First-principles data

1. Rb₅LiSbAs (R3m), constrained to the K₅LiSbAs lattice: LAK electron effective mass 0.20 m_e
2. C₈H₁₀ (P2₁/c), at 3 gigapascals: HSE06+D3 electron effective mass 1.61 m_e
3. Ga₄Se₃S (P6₃mc), at 3 gigapascals: rev-vdW-DF2 (remark: doubtful) electron effective mass 0.34 m_e
4. WMoS3Te, sheet, +0.8% biaxial strain in its plane: r2SCAN electron effective mass 0.42 m_e